| Compound | Space group | System | Functional | Adsorption energy of COOH by r2SCAN [eV] |
|---|---|---|---|---|
| Nb2Co3Ga | P63/mmc | (0001) slab | DFT-r2SCAN | -1.86 |